Q: What does HSE06 give for TiZr6Bi [P3]?
A: The density of states within about 0.4 eV of the Fermi level is 1.073 states/eV per atom.

Task: estimate the PBEsol result for ordered MnCo2Sn0.75Si0.25 [R-3m] (on the lattice of Mn4Co8Ge3Si).
Answer: density of states within about 0.4 eV of the Fermi level 0.427 states/eV per atom, spin polarisation near the Fermi level 31.30 % and largest spin moment on one atom 3.025 μB

Q: What does MS-PBEl give for HfWSi2C4 [P3m1] (P3m1 order with 40% unlike pairs)?
A: The density of states within about 0.4 eV of the Fermi level is 0.327 states/eV per atom and the energy relative to the P3m1 order with 20% unlike pairs is 84.22 meV/atom.

Q: What does r2SCAN give for NiVO4 [P2/c]?
A: The density of states within about 0.4 eV of the Fermi level is 0.304 states/eV per atom, the spin polarisation near the Fermi level is 79.73 % and the largest spin moment on one atom is 0.931 μB.